Crystal  Symmetry  Case  Theory  Remark  Result
MgCdZn3Te5  R3m  -  r2SCAN+D3(BJ)  -  E_f -0.61 eV atom⁻¹
trigonal InGa2TeSe2  P3m1, No. 156  under biaxial strain of +1.2% in the (0001) plane  r2SCAN+D3(BJ)  -  ΔE vs. the undeformed cell 2.407 meV/atom; mean biaxial stress (tension positive) 1.117 GPa
orthorhombic La2Cu4Zn2GaSn  C222, No. 21  -  LAK  -  D(E) averaged from about 0.2 eV below to about 0.2 eV above E_F 0.560 states/eV per atom
rhombohedral HfNb3O6  R-3, No. 148  -  LDA  -  E_f -2.98 eV atom⁻¹
cubic SrCa3Ag  Pm-3m, No. 221  -  HSE06  doubtful  D(E) averaged from about 0.2 eV below to about 0.2 eV above E_F 1.239 states/eV per atom
SrPdAs  P63/mmc  on the lattice of SrPdP  HSE06  -  softest optical mode frequency at q = 0 (negative if unstable) 68.67 cm⁻¹
tetragonal YCu4Zn2  I4/mmm, No. 139  -  WC  doubtful: it includes the strain energy of another functional's geometry  E_f -0.24 eV atom⁻¹
monoclinic ordered K0.5Na0.5ZrO3  Cm, No. 8  -  r2SCAN+D3(BJ)  -  theoretical energy band gap 3.87 eV
rhombohedral NiVF6  R-3, No. 148  -  r²SCAN  not the ground state; doubtful: the run may have ended in a false, metastable or unconverged electronic or spin state  D(E) averaged from about 0.2 eV below to about 0.2 eV above E_F 0.635 states/eV per atom; degree of spin polarisation around E_F 100 %
trigonal ordered Ba0.5Ca0.5MgIn  P-3m1, No. 164  -  GGA-PBEsol  -  compression modulus 32 GPa
tetragonal Ti4TaPd3  P4/mmm, No. 123  -  GGA-PBEsol  -  C33 220.7 GPa; C44 83.15 GPa; ν (Hill average) 0.374; v_L (polycrystal) 4.993 km s⁻¹; transverse wave speed c_T in a polycrystalline solid 2.238 km s⁻¹; Debye temperature from elastic constants 300.8 K
monoclinic NbMoSi4  C2/m, No. 12  at a pressure of 1.5 GPa  GGA-PBEsol  -  D(E) averaged from about 0.2 eV below to about 0.2 eV above E_F 0.278 states/eV per atom
tetragonal bismuth antimonate  I4_1/a, No. 88  using the BiVO4 cell parameters  HSE06  -  mean nearest-neighbor separation 1.946 Å; average Sb-site bond length (4 nearest neighbors) 1.869 Å
Li2ZnGeSe4  I-42m  -  rev-vdW-DF2  -  E_f -0.75 eV atom⁻¹
orthorhombic ordered BeTe0.25Se0.75  Amm2, No. 38  -  HSE06  doubtful: it includes the strain energy of another functional's geometry  energy relative to the composition-weighted average of BeSe and BeTe in their P42/mnm forms 30.79 meV/atom
trigonal Ir2Ni  P-3m1, No. 164  uniaxial [11-20] strain of -1%  r²SCAN  -  theoretical energy band gap 0.00 eV